At the DD-r²SCAN level, As_O in wurtzite ZnO (P6₃mc, no. 186) (spin-polarized, total moment 2 μB at charge state +1 and 1 μB at charge state 0) (remark: such values missed their lab check) shows a vertical photoluminescence energy for electron capture at charge +1 of 0.87 eV, a vertical photoionisation energy for electron release from charge state 0 of 2.27 eV, a vertical optical emission energy, defect to valence band, charge 0 before capture of 1.08 eV and a vertical photoionisation energy for hole release from charge state +1 of 2.48 eV. At the hybrid DFT (HSE06) level, the (Lu_Hf + Lu_Hf) complex in monoclinic HfO₂ (P2₁/c, no. 14) (net spin moment: 1 μB for charge -1, 0 μB for charge -2, metastable defect configuration for charge -1) (remark: one charge is never the lowest (negative U); the pair isn't bound at some charges; such energies were too low in their lab check) shows a vertical photoluminescence energy for electron capture at charge -1 of 3.77 eV. At the DFT (r2SCAN) level, the (V_O + C_O) complex in monoclinic Ga₂O₃ (first O site 4-coordinate by Ga, mean 2.01 Å, second O site 3-coordinate by Ga, mean 1.87 Å, spin-only moments 1 μB (charge +3) and 0 μB (charge +2)) (remark: one charge is never the lowest (negative U); the pair isn't bound at some charges; such energies were too low in their lab check) shows a vertical photoluminescence energy for electron capture at charge +3 of 1.47 eV.